Simulation summary

formula, space group, experiment, functional, result
Cs2CdHfS4, Fddd, -, GGA-PBE, density 3.90 g/cm³; energy above competing phases 35 meV/atom; cohesive energy 3.88 eV/atom
Ba4Fe2S4I5, "I4/m, No. 87", -, r²SCAN+rVV10, density 4.86 g/cm³; energy above competing phases -50 meV/atom; cohesive energy 4.34 eV/atom
RbAlS2, "Fddd, No. 70", -, r²SCAN+rVV10, density 2.66 g/cm³; cohesive energy 4.19 eV/atom
EuSn3, "Pm-3m, No. 221", -, GGA-PBE, density 7.73 g/cm³; energy above competing phases -47 meV/atom; cohesive energy 3.37 eV/atom; states at Fermi level 0.34 per eV per atom
CuGaGeS4, "I-4, No. 82", CuGaGeS4 (tetragonal): density 3.83 g/cm³ (directly measured), r²SCAN, density 3.93 g/cm³; energy above competing phases 2 meV/atom; cohesive energy 3.78 eV/atom
Co2Hf5O12, "C2/m, No. 12", -, GGA-PBE, density 7.88 g/cm³; energy above competing phases 127 meV/atom; cohesive energy 6.99 eV/atom
MnGa4N5, "I-4, No. 82", -, GGA-PBE, density 5.68 g/cm³; energy above competing phases 138 meV/atom; cohesive energy 4.36 eV/atom; states at Fermi level 0.27 per eV per atom
Sc4Hf4Ni2Al9, "P-6m2, No. 187", -, r²SCAN, density 6.26 g/cm³; energy above competing phases 14 meV/atom; cohesive energy 4.92 eV/atom; states at Fermi level 0.54 per eV per atom
FeSbS, "P2_1/c, No. 14", "density 6.72 g/cm³ (gudmundite, mineral, specific gravity)", GGA-PBE, density 6.95 g/cm³; energy above competing phases -19 meV/atom; cohesive energy 3.92 eV/atom
Ba2Ag17, "R-3m, No. 166", -, r²SCAN+rVV10, density 9.12 g/cm³; energy above competing phases 1 meV/atom; cohesive energy 3.16 eV/atom; states at Fermi level 0.23 per eV per atom
Cs2Fe2O3Se, "P6_3mc, No. 186", -, r²SCAN, density 4.41 g/cm³; cohesive energy 4.31 eV/atom
Ca3Cu2O4Cl2, "I4/mmm, No. 139", -, r²SCAN+rVV10, density 4.09 g/cm³; energy above competing phases -6 meV/atom; cohesive energy 4.92 eV/atom